Simulation summary

bare Ru(0001), reaction HfCp2Cl2 → Hf(C5H5)2Cl* + Cl* (HfCp2Cl2 = dichlorobis(cyclopentadienyl)hafnium) at a full inhibitor layer of (dimethylamino)trimethylsilane (bound by SiMe3(NMe2) → SiC5H14N* + ½ H2; 1.9 per nm²), 1.57 nm² cell, gas at 10 Pa | transition-state theory on optB88-vdW//r2SCAN+rVV10 (remark: not checked against measurements; an unconfirmed saddle; the inhibitors move aside, over an unknown barrier; with estimated vibrations) | log10 of the rate constant from the adsorbed state in s⁻¹ at 250 °C 4.9
cluster of 2 Cu atoms on the bare ZrN(100) surface, energetically best arrangement flat on the substrate | r2SCAN+rVV10 | minimum Cu-Cu interatomic distance in the cluster 2.31 angstrom | nearest-neighbor distance to a surface N atom 1.94 angstrom | cluster net charge from Bader analysis -0.44 e | sum of the Hirshfeld spin moments of the cluster atoms 0.0 Bohr magnetons | cluster adhesion energy referenced to the unrelaxed gas-phase cluster in its supported shape (positive means bound) 3.50 eV